First-principles data

crystal, symmetry, theory, remark, magnetic moment [Bohr magnetons per atom]
Er3Cu4Si4, Immm, r²SCAN, 4f moments left out, 0.00
Ti2Pd2Pt, Cmcm, r2SCAN+rVV10, -, 0.00
ordered Ga0.0625Al1.9375CSe0.5S0.5, P1, r2SCANh, -, 0.00
VNi6Al, P4/mmm, r2SCAN+rVV10, -, 0.00
ordered Hg0.5Zn0.5B2C8N8, P-3m1, HSE06+D3, -, 0.00
MnVO4, C2/c, r²SCAN, -, 0.00
Sr2GaO3Br, P4/nmm, r²SCAN, -, 0.00
Sr16Co7InNb8O48, Fm-3m, r2SCAN+U, -, 0.00
MgAs2O6, P-31m, HSE, -, 0.00
OsBe4Cd3Sn8P16, I-4, r²SCAN, -, 0.00
Ag2ZrSe3, C2/m, r²SCAN, -, 0.00
Ag4SnSe5, P-1, r2SCAN+rVV10, -, 0.00
hexagonal ZnS, -, HSE, -, 0.00
Nb7Pt, P4/mmm, r²SCAN, -, 0.00
Sr7Cu16CrO24, Cm, r²SCAN, -, 0.00
CsHgScTe3, Cmcm, r²SCAN, -, 0.00
Ni2Pd, Immm, r²SCAN, -, 0.65
Ca4(CN2)N2, Pnma, r2SCAN+rVV10, -, 0.00
Re3Ni7, C2/m, revTPSS, -, 0.00
ordered Sr2Mg0.125Zn0.875P2, P1, HSEsol, -, 0.00
Ac6NpO12, R-3, r²SCAN, the magnetic order is undecided, 0.05
Fe6GaAl5, Cmmm, r²SCAN, -, 0.00
Pb15CdO16, Cm, HSE06+D3, -, 0.00
ordered CuInTe0.5S1.5, C2, r2SCAN+rVV10, -, 0.00